* Mn5S2Te3 (R3m): DFT-PBEsol (remark: not the ground state) net magnetic moment μ 2.30 Bohr magnetons per atom
* ZrRu$_{4}$Zn$_{2}$Ge (P4/mmm, no. 123): AM05 volume per atom 14.1 Å^3/atom
* ScCo3Al2 (P4/mmm): SevenNet-0 (machine-learned potential) K$_{0}$ 181 GPa
* BaPdSnSi2 (I4mm), +4.5% shear strain between [001] and [110]: hybrid DFT (HSE06) near-Fermi-level density of states (DOS, window half-width ≈ 0.2 eV) 0.305 states/eV per atom, strain energy per atom 6.756 meV per atom, tangential stress 2.112 GPa
* ZrAgIn (Cmcm): HISS near-Fermi-level density of states (DOS, window half-width ≈ 0.4 eV) 0.530 states/eV per atom
* Ca2SbN3 (C2/c): hybrid DFT (HSE06) enthalpy of formation -0.49 eV atom⁻¹
* Nb4CuGa (I422): hybrid DFT (HSE06) volume per atom 16.5 Å^3/atom
* WMo$_{2}$ (P$\bar{1}$, no. 2), +3% biaxial strain parallel to (010), zero out-of-plane strain: DFT-PBEsol near-Fermi-level density of states (DOS, window half-width ≈ 0.2 eV) 0.596 states/eV per atom, strain energy per atom 54.07 meV per atom, average in-plane stress (tensile positive) 17.38 GPa
* Mg$_{2}$CoSn (P6$_{3}$/mmc, no. 194), uniaxial strain ε = +2% along [11$\bar{2}$0]: SevenNet-0 (machine-learned potential) lowest optical-branch frequency at the BZ center (negative for an imaginary mode) 76.90 cm^-1
* CuSeO$_{3}$ (P$\bar{1}$, no. 2), at a pressure of 4 GPa: CHGNet 0.3.0+D3(BJ) (machine-learned potential) (remark: not the ground state) lowest optical-branch frequency at the BZ center (negative for an imaginary mode) 76.03 cm^-1
* CoAsS$_{4}$ (C2/m, no. 12): HSEsol calculated smallest valence-to-conduction band gap at the same k-point 1.091 eV
* Mn3ZnS2Te2 (Pm): DFT-PBEsol electron effective mass m* 2.25 m_0